First-principles data

Q: What does GGA-PBEsol give for orthorhombic Mo<sub>3</sub>WC<sub>4</sub> in Pmn2<sub>1</sub>?
A: The DOS within ~0.4 eV of E<sub>F</sub> is 0.213 states/eV per atom, the VRH shear modulus G is 270.7 GPa, the Hill-averaged Young's modulus is 656.9 GPa, the Poisson's ratio (Voigt–Reuss–Hill average) is 0.213, the longitudinal sound speed in the polycrystalline material is 8.377 km s⁻¹ and the polycrystalline transverse sound velocity is 5.057 km s⁻¹.